Simulation summary

## InMe3 adsorbed on θ-TaN(0001), with a full layer of NH in the places of the next N, 1.12 intact molecules per nm²
r²SCAN+rVV10 results
remark: not checked against measurements; an idealized termination
adsorption energy (negative if bound): -0.73 eV

## H$_{2}$Se adsorbed on the Ru(0001)(2×2)-O surface with O in hcp hollows at 1/4 ML, 0.99 intact molecules per nm²
rev-vdW-DF2 results
remark: not checked against measurements; at best metastable, as a reacted form is lower in r2SCAN+rVV10
adsorption energy (negative if bound): -1.32 eV

## wurtzite Al$_{0.67}$Sc$_{0.33}$N doped with 16.7% Ga on the cation sites, (0001) film, +1% biaxial strain, one Al$_{24}$Sc$_{16}$Ga$_{8}$N$_{48}$ SQS
r²SCAN+rVV10 results
mean Born effective charge of Al (perpendicular to c): 2.65 e
mean Born effective charge of Al (along c): 2.75 e
mean Born effective charge of Sc (perpendicular to c): 3.00 e
mean Born effective charge of Sc (along c): 3.32 e
mean Born effective charge of Ga (perpendicular to c): 2.67 e
mean Born effective charge of Ga (along c): 2.89 e

## gaseous Ni(dmap)2, dmap: 1-dimethylamino-2-propoxide
PBE0-D3(BJ) results
remark: a ground state's spin is unsure
energy of the triplet relative to the singlet: 7.4 kJ/mol

## bare amorphous HfO$_{2}$ surface, reaction [C2H6N]* + MoCl5 → Cl* + [C2H6N]MoCl4* at a full inhibitor layer of (dimethylamino)trimethylsilane (bound by SiMe3(NMe2) → SiC3H9* + C2H6N*; 0.8 per nm²), lateral cell area: 1.19 nm²
HSE06-D3(BJ)//r²SCAN+rVV10 results
remark: not checked against measurements; from a constrained structure, not a true saddle; one patch of a glass that a learned potential made; the true top may be higher
transition-state energy (relative to the separated reactants): -1.43 eV
activation barrier (from the adsorbed state): 2.11 eV

## monoclinic InGaZnO$_{4}$ (indium gallium zinc oxide) (P2/m), substitutional vanadium impurity at the Ga site, host with row-type Ga–Zn order, defect in charge state q = +2
DFT-r2SCAN results
Bader charge of O (one atom 1.7 Å from the defect's centre): -1.07 e
Bader charge of O (mean over 3 atoms 1.8 Å from the defect's centre): -1.14 e
Bader charge of O (one atom 2.2 Å from the defect's centre): -1.28 e
Bader charge of Ga (mean over 3 atoms 3.3 Å from the defect's centre): 1.92 e
Bader charge of Zn (one atom 3.3 Å from the defect's centre): 1.32 e
Bader charge of Zn (mean over 5 atoms 3.4 Å from the defect's centre): 1.34 e

## gas-phase dissociative electron attachment e⁻ + Ge(vinyl)2 → Ge(vinyl) + C2H3⁻
B2GP-PLYP-D3(BJ)//ωB97X-D3(BJ) results
remark: not checked against measurements
thermochemical threshold energy at 0 K: 2.67 eV

## hexagonal TaSi$_{2}$ (tantalum silicide) (P6$_{2}$22), vacancy-mediated Ti diffusion, at a Ta lattice site with a paired Ta vacancy, rich limits bounded by the pure elements or by spontaneously forming vacancies, no competing compounds included
PBEsol on r²SCAN geometries results
remark: the same calculation in r2SCAN missed its lab check; an upper bound; diffusion in real samples may be far faster
activation energy of diffusion with equilibrium vacancies (Ta-rich): 8.84 eV
activation energy of diffusion with equilibrium vacancies (Si-rich): 7.10 eV